formula; symmetry; system; functional; remark; result
Mo3Si; Pm-3n; interstitial Mo, having pushed one Si off its site; PBEsol + defect scattering theory; "not checked against measurements; less reliable, as a host atom has left its site"; residual resistivity in the dilute limit 49.2 μΩ cm per at.%
hydroxylated m-ZrO2(-111) slab carrying 4.5 bridging OH per nm²; -; reaction O-H* + Mo(MeCp)(CO)2(NO) → O-Mo(CO)2(NO)* + MeCpH (Mo(MeCp)(CO)2(NO) = dicarbonyl(methylcyclopentadienyl)(nitrosyl)molybdenum), 1.33 nm² surface unit cell; r2SCAN+rVV10; this method missed its lab check on barriers; "activation barrier (from the adsorbed state) 1.06 eV; transition-state energy (relative to the separated reactants) -0.02 eV"
C2H6 adsorbed on the clean Mo(110) surface; -; associative (non-dissociative) adsorption at 0.89 nm⁻²; r2SCAN+rVV10; -; "deformation energy of the surface 0.01 eV; deformation energy of the adsorbate 0.02 eV; interaction energy of the deformed adsorbate and surface -0.36 eV; nonlocal dispersion term of the adsorption energy -0.23 eV"
gaseous WF3Cl3⁻; -; doublet, anion of: trichlorotrifluorotungsten; ωB97X-D3(BJ); -; "largest Cl-W-F angle 180 degrees; smallest F-W-F angle 90 degrees; largest F-W-F angle 179 degrees"
the reaction NH3* → NH2* + H* on Rh(111) precovered with 1.9 acac per nm²; -; 1.57 nm² cell, acac: acetylacetonate; rev-vdW-DF2; "this method missed its lab check on clean surfaces' barriers; the clean surface's cell may differ in width"; energy of the transition state less that on the clean surface, both relative to the gas -0.01 eV
[SbF2(OH)2]- (solvent: water); -; seesaw geometry, singlet state; ωB97M-V/SMD//B3LYP-D4 with 12 explicit outer waters; -; total intrinsic atomic orbital charge on the outer waters -0.30 e
amorphous SiO2 with 4.1 OH per 100 Å² of surface; -; "reaction W(CO)6 → W(CO)5* + CO at a full inhibitor layer of (dimethylamino)trimethylsilane (bound by SiMe3(NMe2) + H* → SiC3H9* + C2H7N; 2.8 per nm²), less one molecule per cell,, 1.45 nm² slab cell, gas phase at 10 Pa"; transition-state theory on ωB97M-V//r2SCAN+rVV10; "not checked against measurements; one patch of a glass that a learned potential made; the slab has a lower form; with estimated vibrations"; "Arrhenius activation energy of the reaction from the adsorbed state (250 °C) 1.54 eV; log10 of the rate constant of the reaction from the adsorbed state in s⁻¹ (250 °C) -2.7; log10 of the reverse rate constant in s⁻¹ (250 °C) 7.4; Arrhenius activation energy of desorption of the gaseous product (250 °C) 0.09 eV; log10 of the rate constant of desorption of the gaseous product in s⁻¹ (250 °C) 12.8; log10 of the reaction probability per collision (250 °C) -13.9"
clean (111) facet of Cu; -; inhibitor layer of phenylphosphonic acid (bound by PhPO3H2 → PC6H6O3* + ½ H2), 1.48 nm² surface unit cell; r2SCAN+rVV10; this method missed its lab check on layers' densities and losses; "reaction energy per added molecule (from 4 to 4.7 per nm²) -1.53 eV; reaction energy per added molecule (from 4.7 to 5.4 per nm²) 0.90 eV"